* the aqueous cleavage of the Ge-Ge bond of GeH2(GeH3)-GeH3 (a cluster model of germanium) by HF, 6 further explicit waters, etchant at 1 mol/L, direct path with no adduct: ωB97M-V/SMD//B3LYP-D4 (remark: this method missed its lab check; the change with temperature is unreliable; ωB97M-V's barriers for Ge and SiGe are far above those from measured etch rates) Gibbs energy of activation at 80 °C taken as the largest increase from the reactants or any preceding minimum 163.3 kJ/mol, log10 of the Eyring rate constant per bond (s⁻¹) at 80 °C and 1 M etchant -11.3
* aqueous W–N bond cleavage by H2O in WO2(OH)-NHWO2OH (oxidized W nitride surface cluster), +3 explicit H2O, pure H2O, hydrolysis: r2SCAN-D4/SMD//B3LYP-D4 (remark: this method missed its lab check; the metal has fewer neighbors than in many solids, so may react far more easily than its film; the metal may hold too few waters; ωB97M-V's barriers on metals are below measured ones; forms with a further bridge, which can be much lower, were left out) Gibbs energy of activation at 25 °C taken as the largest increase from the reactants or any preceding minimum 23.2 kJ/mol, log₁₀(k_TST/s⁻¹) per bond (pure H₂O, 25 °C) 8.7